HgAl₂GeSb₄ [I4̄2m], temperature: 600, bands: hse06, carriers: electrons, doping: 19 by phonons at Γ and the response to a field (r2SCAN) -> static relative permittivity supplied to AMSET 18.2, effective polar optical phonon energy 15 meV